| formula | symmetry | case | theory | DOS near EF (about ±0.4 eV) [states/eV per atom] |
|---|---|---|---|---|
| Zr₄CO | #30 | neutral Zr self-interstitial, simulation box of 24 atoms | AM05 | 0.640 |